DFT results

We ran derived from AMSET without the carriers' screening of phonons (r²SCAN's bands fitted to HSE06's, with spin-orbit coupling), and from the phonons' Boltzmann equation (r²SCAN+rVV10) on orthorhombic SnSrS$_{3}$ [Pnma] and found that its dimensionless figure of merit at 900 K, optimized over hole concentration, with the phonon thermal conductivity scaled from 300 K is 0.49.
When PaN [Fm-3m] is calculated with r²SCAN, from the optical spectrum, the free-carrier plasma energy is 4.61 eV.
When α-V$_{2}$CuO$_{6}$ [P$\bar{1}$] (temperature: 300) is calculated with Boltzmann equation in PET-OMat, on a structure that the potential relaxed and DFT didn't (remark: without scattering by spins), the b-axis lattice thermal conductivity at 300 K (machine-learned interatomic potential, phonon BTE) is 3.76 W/(m K) and the c-axis κ$_{lat}$ at 300 K from Boltzmann transport with a machine-learned force field is 3.48 W/(m K).
When K2Zn3O4 [C2/c] is calculated with Boltzmann equation in r²SCAN, the ratio of coherence conductivity κ$_{c}$ to total lattice thermal conductivity κ$_{L}$ at 300 K (BTE with the r2SCAN functional) is 13.58 %, the lattice thermal conductivity anisotropy ratio κ$_{max}$/κ$_{min}$ at 300 K (BTE, r2SCAN) is 1.67, the smallest principal value of the lattice thermal conductivity tensor at 300 K calculated with the r²SCAN functional is 2.12 W/(m K), the mean relative spectral width of the phonon modes at 300 K from Boltzmann transport theory at the r²SCAN level is 2.72 % and the average κ$_{L}$ at 300 K (BTE, r2SCAN) is 2.65 W/(m K).
Measurements on Ga2CdTe4 (I-4) find a density of 5.77 g/cm³ (defect chalcopyrite). We ran r²SCANh on defect chalcopyrite Ga$_{2}$CdTe$_{4}$ and found that its calculated smallest valence-to-conduction band separation at the same k-point is 2.11 eV, its calculated band gap with SOC is 1.81 eV, its volumetric mass density is 5.53 g/cc and its formation energy with respect to competing phases is -17 meV per atom.
We ran DFT (r2SCAN) on tetragonal Al$_{4}$Ag$_{8}$Sr [I4/mmm] and found that its net magnetic moment μ is 0.00 Bohr magnetons per atom.
When rhombohedral In$_{4}$Y$_{3}$Ca [R$\bar{3}$m] is calculated with r²SCAN+rVV10, the V/N is 26.4 Å3/atom.
When zircon-type CrLuO$_{4}$ is calculated with Meep, on r²SCAN+U with the gap of HSE06, the extinction ratio of the wire-grid polariser at a wavelength of 193 nm is 25.0 dB and the wire grid polarizer transmission (193 nm) is 27 %.
We ran DFT (PBEsol) on rock-salt YTe [Fm-3m] (wavelength: 800, thickness: 10) and found that its b* component in CIE L*a*b* color space is 1, its chroma is 23, its flat-surface solar absorptance is 45 %, its light transmittance τ$_{v}$ of a layer of thickness 10 nm under daylight illumination is 73 %, its energy width of the hyperbolic regime is 0.00 eV and its ΔR between polarizations at 800 nm is 0 points.
We ran DFT (r2SCAN) on double perovskite UMgSr$_{2}$O$_{6}$ and found that its bulk elastic modulus is 120 GPa.
When orthorhombic CaSr$_{3}$O$_{4}$ [Cmmm] (carriers: electrons) is calculated with PBEsol, with HSE06's band energies, the best-axis electron mobility from a full-matrix-element calculation is 50 cm²/Vs, the weighted electron mobility μ(m*$_{DOS}$/m$_{e}$)^(3/2) is 29 cm²/Vs, the electron momentum relaxation time is 15 fs, the thermopower magnitude at an electron density of 10¹⁸ cm⁻³ from the same model is 430 uV/K, the percentage of n-type resistivity due to acoustic-phonon scattering, rounded to the nearest 5% is 0.00 % and the conduction-band density-of-states mass from the HSE06 band structure is 0.73 m₀.
We ran r²SCAN+U on monoclinic TaO$_{2}$F [C2/c] and found that its net magnetic moment μ is 0.00 Bohr magnetons per atom.